{"compound": "C₁₂H₁₀Na₂O₆P₂", "space_group": "C2/c, No. 15", "method": "r2SCAN+rVV10", "mean Bader atomic volume of sodium [Å³]": 8.4, "mean Bader atomic volume of hydrogen [Å³]": 5.3, "mean Bader atomic volume of carbon [Å³]": 11.4, "mean Bader atomic volume of phosphorus [Å³]": 3.4, "mean Bader atomic volume of oxygen [Å³]": 18.0}
{"compound": "TaV₁₄W", "space_group": "Cmmm, No. 65", "method": "r2SCAN meta-GGA", "mean Bader atomic volume of tantalum [Å³]": 18.3, "mean Bader atomic volume of vanadium [Å³]": 13.0, "mean Bader atomic volume of tungsten [Å³]": 21.4}
{"compound": "PoO(OH)2", "space_group": "P212121", "method": "r2SCAN+rVV10", "mean Bader atomic volume of polonium [Å³]": 16.6, "mean Bader atomic volume of oxygen [Å³]": 14.6, "mean Bader atomic volume of hydrogen [Å³]": 1.4}
{"compound": "Zr₆P₅", "space_group": "C2/m, No. 12", "method": "r2SCAN meta-GGA", "mean Bader atomic volume of zirconium [Å³]": 16.1, "mean Bader atomic volume of phosphorus [Å³]": 24.0}
{"compound": "Cs2MnBr4Cl2", "space_group": "I4/mmm", "method": "r2SCAN+U+rVV10", "mean Bader atomic volume of cesium [Å³]": 35.4, "mean Bader atomic volume of manganese [Å³]": 9.3, "mean Bader atomic volume of bromine [Å³]": 35.1, "mean Bader atomic volume of chlorine [Å³]": 30.6}
{"compound": "Mg₂Pd₇Sb₂", "space_group": "Imm2, No. 44", "method": "r2SCAN meta-GGA", "mean Bader atomic volume of magnesium [Å³]": 5.6, "mean Bader atomic volume of palladium [Å³]": 19.5, "mean Bader atomic volume of antimony [Å³]": 18.2}
{"compound": "Pd₆GaGe", "space_group": "P4/mmm, No. 123", "method": "r2SCAN meta-GGA", "mean Bader atomic volume of palladium [Å³]": 15.4, "mean Bader atomic volume of gallium [Å³]": 12.0, "mean Bader atomic volume of germanium [Å³]": 13.5}
{"compound": "MgNiFeO(PO4)2", "space_group": "Pnma", "method": "r2SCAN+U", "mean Bader atomic volume of magnesium [Å³]": 5.5, "mean Bader atomic volume of nickel [Å³]": 8.2, "mean Bader atomic volume of iron [Å³]": 7.4, "mean Bader atomic volume of phosphorus [Å³]": 2.7, "mean Bader atomic volume of oxygen [Å³]": 14.2}
{"compound": "AgPd₂(PO₄)₂", "space_group": "Fddd, No. 70", "method": "r2SCAN meta-GGA", "mean Bader atomic volume of silver [Å³]": 15.3, "mean Bader atomic volume of palladium [Å³]": 16.5, "mean Bader atomic volume of phosphorus [Å³]": 2.8, "mean Bader atomic volume of oxygen [Å³]": 12.5}
{"compound": "FeRhIrPt", "space_group": "Pmmm", "method": "r2SCAN meta-GGA", "mean Bader atomic volume of iron [Å³]": 9.4, "mean Bader atomic volume of rhodium [Å³]": 14.0, "mean Bader atomic volume of iridium [Å³]": 16.2, "mean Bader atomic volume of platinum [Å³]": 16.2}
{"compound": "Na₃Sc₃SnO₈", "space_group": "R-3m, No. 166", "method": "r2SCAN meta-GGA", "mean Bader atomic volume of sodium [Å³]": 8.3, "mean Bader atomic volume of scandium [Å³]": 8.5, "mean Bader atomic volume of tin [Å³]": 9.9, "mean Bader atomic volume of oxygen [Å³]": 16.0}
{"compound": "BaLaAu₄", "space_group": "I-4m2, No. 119", "method": "r2SCAN meta-GGA", "mean Bader atomic volume of barium [Å³]": 25.3, "mean Bader atomic volume of lanthanum [Å³]": 23.8, "mean Bader atomic volume of gold [Å³]": 28.2}
{"compound": "Sr2Ca6Mn8O21", "space_group": "P1", "method": "r2SCAN+U", "mean Bader atomic volume of strontium [Å³]": 15.7, "mean Bader atomic volume of calcium [Å³]": 11.8, "mean Bader atomic volume of manganese [Å³]": 8.7, "mean Bader atomic volume of oxygen [Å³]": 12.9}
{"compound": "K₂Mn₂O₃", "space_group": "P2₁/c, No. 14", "method": "r2SCAN+U", "mean Bader atomic volume of potassium [Å³]": 18.6, "mean Bader atomic volume of manganese [Å³]": 12.6, "mean Bader atomic volume of oxygen [Å³]": 16.4}
{"compound": "Ni₃BAs", "space_group": "C2/m, No. 12", "method": "r2SCAN meta-GGA", "mean Bader atomic volume of nickel [Å³]": 10.7, "mean Bader atomic volume of boron [Å³]": 6.7, "mean Bader atomic volume of arsenic [Å³]": 15.5}
{"compound": "θ-tantalum(III) nitride", "method": "r2SCAN meta-GGA", "mean Bader atomic volume of tantalum [Å³]": 11.6, "mean Bader atomic volume of nitrogen [Å³]": 9.9}
{"compound": "Na3CaMg3AlF14", "space_group": "R-3m", "method": "r2SCAN meta-GGA", "mean Bader atomic volume of sodium [Å³]": 8.3, "mean Bader atomic volume of calcium [Å³]": 11.7, "mean Bader atomic volume of magnesium [Å³]": 4.4, "mean Bader atomic volume of aluminum [Å³]": 3.0, "mean Bader atomic volume of fluorine [Å³]": 14.7}
{"compound": "K₃Pb₂PaO₆", "space_group": "P-3m1, No. 164", "method": "r2SCAN meta-GGA", "mean Bader atomic volume of potassium [Å³]": 19.7, "mean Bader atomic volume of lead [Å³]": 30.7, "mean Bader atomic volume of protactinium [Å³]": 15.5, "mean Bader atomic volume of oxygen [Å³]": 16.6}
{"compound": "Sc₂ZrPt₃", "space_group": "Cmmm, No. 65", "method": "r2SCAN meta-GGA", "mean Bader atomic volume of scandium [Å³]": 10.2, "mean Bader atomic volume of zirconium [Å³]": 12.9, "mean Bader atomic volume of platinum [Å³]": 25.1}
{"compound": "Ba₂Fe₃B₅", "space_group": "C2, No. 5", "method": "r2SCAN meta-GGA", "mean Bader atomic volume of barium [Å³]": 23.4, "mean Bader atomic volume of iron [Å³]": 12.4, "mean Bader atomic volume of boron [Å³]": 11.6}
{"compound": "LuMg₃Rh₄", "space_group": "R-3m, No. 166", "method": "r2SCAN meta-GGA", "mean Bader atomic volume of lutetium [Å³]": 12.9, "mean Bader atomic volume of magnesium [Å³]": 5.3, "mean Bader atomic volume of rhodium [Å³]": 24.2}
{"compound": "Ni₈Al₂Sb", "space_group": "C2/m, No. 12", "method": "r2SCAN meta-GGA", "mean Bader atomic volume of nickel [Å³]": 12.7, "mean Bader atomic volume of aluminum [Å³]": 5.4, "mean Bader atomic volume of antimony [Å³]": 16.2}
{"compound": "CaP₁₅", "space_group": "P-1, No. 2", "method": "r2SCAN+rVV10", "mean Bader atomic volume of calcium [Å³]": 14.6, "mean Bader atomic volume of phosphorus [Å³]": 20.9}
{"compound": "Cr3SCl7", "space_group": "P3m1", "method": "r2SCAN+U+rVV10", "mean Bader atomic volume of chromium [Å³]": 9.3, "mean Bader atomic volume of sulfur [Å³]": 25.3, "mean Bader atomic volume of chlorine [Å³]": 26.1}